Computed values

a-In-Ga-O (cation ratio In:Ga = 3:1), 18 Ga atoms, undefected host, quenched structure no. 5 / r2SCAN (remark: not checked against measurements; a learned potential made the glass) / mean initial-state ΔE_B(Ga 1s) for the 9 sites with Ga–O coordination number 4 (zero at the mean of all Ga sites) 0.02 eV / mean initial-state ΔE_B(Ga 1s) for the 7 sites with Ga–O coordination number 5 (zero at the mean of all Ga sites) -0.05 eV
In-Ga-Zn oxide (amorphous, 3:2:1 metal atomic ratio), 24 Ga atoms, undefected host, quenched structure no. 7 / r2SCAN (remark: not checked against measurements; a learned potential made the glass) / mean initial-state ΔE_B(Ga 1s) for the 14 sites with Ga–O coordination number 4 (zero at the mean of all Ga sites) 0.05 eV / mean initial-state ΔE_B(Ga 1s) for the 10 sites with Ga–O coordination number 5 (zero at the mean of all Ga sites) -0.08 eV